Computed values

formula; space group; case; functional; result
Hf3O; R-3c, No. 167; -; MS-PBEl; calculated band gap 0.00 eV
C15b MgYNi4; -; neutral Ni-on-Y antisite defect (Ni_Y), 24 atoms per supercell; r²SCAN+rVV10; density of states within about 0.4 eV of the Fermi level 0.970 states/eV per atom